{"compound": "near-interfacial V_O defect with one F atom added, a-HfO2 on a-InGa3Zn2O8", "system": "0.1 Å into the a-HfO2 from interface 2", "method": "HSE06 hybrid DFT", "remark": "one site in one model; the defect moves or rebonds away from this site; a lower structure may be missing; not checked against measurements", "passivation reaction energy (negative if exothermic) exchanging atoms with F2 molecules (Fermi level at mid-gap of amorphous InGa3Zn2O8) [eV]": -2.02, "passivation reaction energy (negative if exothermic) from HF, releasing 1/2 H2 (Fermi level at mid-gap of amorphous InGa3Zn2O8) [eV]": 0.88}
{"compound": "W_Ga with an additional F near the a-SiO2/a-InGaZnO4 interface, model 2", "system": "6.8 Å into the a-InGaZnO4 from interface 1", "method": "HSE06 hybrid DFT", "remark": "one site in one model; includes a wider rearrangement of the stack; not checked against measurements", "passivation reaction energy (negative if exothermic) exchanging atoms with F2 molecules (Fermi level at mid-gap of amorphous InGaZnO4) [eV]": -2.10, "passivation reaction energy (negative if exothermic) from HF, releasing 1/2 H2 (Fermi level at mid-gap of amorphous InGaZnO4) [eV]": 0.80}
{"compound": "Ge dangling bond (backed by three O) with added F near the interface of nitrided GeO2 on Ge(001)", "system": "5.1 Å into the a-GeO2 from interface 1", "method": "HISS", "remark": "one site in one model; the site was built around H, so may be tight; a lower structure may be missing; not checked against measurements", "passivation reaction energy (negative if exothermic) exchanging atoms with F2 molecules (Fermi level at mid-gap of Ge) [eV]": -4.81, "passivation reaction energy (negative if exothermic) from HF, releasing 1/2 H2 (Fermi level at mid-gap of Ge) [eV]": -1.77}
{"compound": "O vacancy–F complex near the amorphous Al2O3/bixbyite In2O3(001) interface", "system": "5.2 Å into the a-Al2O3 from interface 1", "method": "r2SCAN meta-GGA", "remark": "one site in one model; a nearby site is lower; a lower state of another sort isn't counted; a lower structure may be missing; includes a wider rearrangement of the stack; not checked against measurements", "passivation reaction energy (negative if exothermic) exchanging atoms with F2 molecules (Fermi level at mid-gap of bixbyite In2O3) [eV]": -6.21, "passivation reaction energy (negative if exothermic) from HF, releasing 1/2 H2 (Fermi level at mid-gap of bixbyite In2O3) [eV]": -3.40}
{"compound": "Si dangling bond (backed by three O) with added F near the interface of nitrided SiO2 on Si(001)", "system": "5.9 Å into the a-SiO2 from interface 1", "method": "HSE06 hybrid DFT", "remark": "one site in one model; the site was built around H, so may be tight; a lower structure may be missing; not checked against measurements", "passivation reaction energy (negative if exothermic) exchanging atoms with F2 molecules (Fermi level at mid-gap of Si) [eV]": -5.88, "passivation reaction energy (negative if exothermic) from HF, releasing 1/2 H2 (Fermi level at mid-gap of Si) [eV]": -2.98}
{"compound": "Si dangling bond (backed by three C) with added F near the interface of nitrided SiO2 on the polar faces of 4H-SiC", "system": "0.7 Å into the 4H-SiC from interface 1, the Si face, (0001), of 4H-SiC against nitrided SiO2", "method": "r2SCAN meta-GGA", "remark": "one site in one model; the site was built around H, so may be tight; a lower structure may be missing; not checked against measurements", "passivation reaction energy (negative if exothermic) exchanging atoms with F2 molecules (Fermi level at mid-gap of 4H-SiC) [eV]": -5.73, "passivation reaction energy (negative if exothermic) from HF, releasing 1/2 H2 (Fermi level at mid-gap of 4H-SiC) [eV]": -2.92}
{"compound": "N dangling bond (backed by three Ga) with added F near the interface of Al2O3 on GaN(0001)", "system": "1.3 Å into the GaN from its (000-1) nitrogen-face interface with Al2O3 (interface 2)", "method": "HISS", "remark": "one site in one model; the site was built around H, so may be tight; a lower structure may be missing; the passivant doesn't stay bonded at the defect; the defect moves or rebonds away from this site; not checked against measurements", "passivation reaction energy (negative if exothermic) exchanging atoms with F2 molecules (Fermi level at mid-gap of GaN) [eV]": -1.86, "passivation reaction energy (negative if exothermic) from HF, releasing 1/2 H2 (Fermi level at mid-gap of GaN) [eV]": 1.18}
{"compound": "an O vacancy with added 2 F near the interface of amorphous Al2O3 on amorphous In3GaZn2O8", "system": "6.7 Å into the amorphous In3GaZn2O8 from interface 2", "method": "r2SCAN meta-GGA", "remark": "one site in one model; the defect moves or rebonds away from this site; a lower structure may be missing; not checked against measurements", "passivation reaction energy (negative if exothermic) exchanging atoms with F2 molecules (Fermi level at mid-gap of amorphous In3GaZn2O8) [eV]": -4.53, "passivation reaction energy (negative if exothermic) from 2 HF, releasing H2 (Fermi level at mid-gap of amorphous In3GaZn2O8) [eV]": 1.10}
{"compound": "a Ga dangling bond (backed by three N) with added F near the interface of SiO2 on the polar faces of GaN", "system": "0.6 Å into the GaN from interface 1, the Ga face, (0001), of GaN against SiO2", "method": "HISS", "remark": "one site in one model; the site was built around H, so may be tight; a lower structure may be missing; not checked against measurements", "passivation reaction energy (negative if exothermic) exchanging atoms with F2 molecules (Fermi level at mid-gap of GaN) [eV]": -3.44, "passivation reaction energy (negative if exothermic) from HF, releasing 1/2 H2 (Fermi level at mid-gap of GaN) [eV]": -0.40}
{"compound": "V_O + 2 F near the a-HfO2/a-InGaZnO4 interface", "system": "0.8 Å into the a-InGaZnO4 from interface 1", "method": "HSE06 hybrid DFT", "remark": "one site in one model; a nearby site is lower; a lower state of another sort isn't counted; includes a wider rearrangement of the stack; a lower structure may be missing; not checked against measurements", "passivation reaction energy (negative if exothermic) exchanging atoms with F2 molecules (Fermi level at mid-gap of amorphous InGaZnO4) [eV]": -4.18, "passivation reaction energy (negative if exothermic) from 2 HF, releasing H2 (Fermi level at mid-gap of amorphous InGaZnO4) [eV]": 1.63}
{"compound": "As dangling bond (backed by one Al, one Ga and one In) with added F near the interface of Al2O3 on As-terminated In0.5Ga0.5As(001)", "system": "0.8 Å from interface 2 on the In0.5Ga0.5As side, bottom As-terminated In0.5Ga0.5As(001) surface in contact with Al2O3", "method": "HSE06 hybrid DFT", "remark": "one site in one model; the defect moves or rebonds away from this site; the site was built around H, so may be tight; a lower structure may be missing; the passivant doesn't stay bonded at the defect; not checked against measurements", "passivation reaction energy (negative if exothermic) exchanging atoms with F2 molecules (Fermi level at mid-gap of In0.5Ga0.5As) [eV]": -3.30, "passivation reaction energy (negative if exothermic) from HF, releasing 1/2 H2 (Fermi level at mid-gap of In0.5Ga0.5As) [eV]": -0.40}
{"compound": "an O vacancy with added F near the interface of amorphous Al2O3 on amorphous SiO2", "system": "1.2 Å into the amorphous Al2O3 from interface 1", "method": "HSE06 hybrid DFT", "remark": "one site in one model; a nearby site is lower; a lower state of another sort isn't counted; includes a wider rearrangement of the stack; a lower structure may be missing; not checked against measurements", "passivation reaction energy (negative if exothermic) exchanging atoms with F2 molecules (Fermi level at mid-gap of amorphous Al2O3) [eV]": -5.18, "passivation reaction energy (negative if exothermic) from HF, releasing 1/2 H2 (Fermi level at mid-gap of amorphous Al2O3) [eV]": -2.28}